Simulation summary

HfPtO$_4$ (C2/m) by r2SCAN+D3(BJ) => calculated direct gap E$_g$,dir 2.026 eV
LuTaN$_2$O (P2$_1$/c) by MVS => calculated direct gap E$_g$,dir 2.991 eV